DFT results

Calculations on interstitial H in h-BN (P63/mmc) (at the measured lattice, charge 0, spin 1/2, about C3v symmetry, nucleus: B with 1 H at 1.37 Å and 3 N at 1.48 Å, 1.37 Å from the atom with the most spin) with PBEsol on HSE06 geometries (remark: this charge is never the stable one) yield an a_iso(¹¹B) of -17.0 MHz, a ¹¹B anisotropic hyperfine constant b (A∥ = a + 2b) of 8.22 MHz, a boron-11 quadrupole coupling constant (QCC) of 1.63 MHz and a net spin within the atom's Voronoi cell of 0.031 electrons.